Calculated properties

Task: estimate the r2SCAN result for Ru 3d core-level photoemission in MoRu$_3$ [P6$_3$/mmc] (reference: ruthenium, in space group 194).
Answer: binding energy relative to the Fermi level 279.58 eV, core-level binding energy shift -0.42 eV, initial-state contribution to the core-level shift -0.47 eV and relaxation contribution to the binding energy shift 0.05 eV

Task: estimate the HSE06 result for Pd 3d5/2 core-level photoemission in PdAl$_2$ [Fm$\bar{3}$m].
Answer: binding energy relative to the Fermi level 335.19 eV

Q: What does r2SCAN give for Sn 3d in stannite Cu₂HgSnTe₄ (reference: white tin, in space group 141)?
A: The binding energy relative to the Fermi level is 486.09 eV, the core-level binding energy shift is 1.19 eV, the initial-state contribution to the core-level shift is 0.79 eV and the relaxation contribution to the binding energy shift is 0.40 eV.

Task: estimate the r2SCAN result for Se 3d core-level photoemission in Ti$_3$Se$_4$ [C2/m] (reference: 2H-NbSe2, in space group 194).
Answer: binding energy relative to the Fermi level 54.15 eV, core-level binding energy shift 1.05 eV, initial-state contribution to the core-level shift 0.86 eV and relaxation contribution to the binding energy shift 0.19 eV